Simulation summary

According to r2SCAN meta-GGA, BaCaP4O12 (space group P21/c, no. 14) (at T = 300 K) has a κ-weighted median phonon group velocity for transport along the most conductive direction of 1.4 km/s and a median phonon scattering time for heat-carrying modes in the direction of best heat conduction of 4.4 ps.
At the r2SCAN+rVV10 level, magnesium telluromolybdate (space group P21212, no. 18) (at T = 300 K) shows a κ-weighted median phonon group velocity for transport along the most conductive direction of 1.8 km/s.